Calculations on rutile TiO2 with 1 Ti replaced by Ga and 1 O by Cl in a supercell of 16 formula units (most stable configuration found, cell and ions fully relaxed, Cm symmetry) with DFT (PBEsol) (remark: not checked against measurements; the rutile cell can't hold a distortion that may lower it) yield a minimum Γ-point optical phonon wavenumber (48-atom cell, without LO/TO splitting) of 57 cm⁻¹ and a maximum zone-center optical frequency ω_max for the 48-atom cell excluding LO-TO splitting of 838 cm⁻¹.
With DFT (PBEsol), we obtain for a (001) superlattice of perovskite SrZrO3 and BaZrO3 (1 and 1 cation planes in turn, stress-free, space group P21/m) (remark: not checked against measurements) a minimum Γ-point optical phonon wavenumber (40-atom cell, without LO/TO splitting) of 34 cm⁻¹ and a maximum zone-center optical frequency ω_max for the 40-atom cell excluding LO-TO splitting of 785 cm⁻¹.